DFT results

1. V_Ge center in the near-interface region of SiO2-on-Si0.5Ge0.5(001) with Si0.5Ge0.5 strained in plane to Si, distance into Si0.5Ge0.5 from interface 2: 2.0 Å, first coordination shell of 1 Ge and 3 Si: HSE06 (remark: one site in one model; shallow levels aren't counted; the defect moves or rebonds away from this site; includes a wider rearrangement of the stack) stable charge across the gap of Si0.5Ge0.5 0.00 e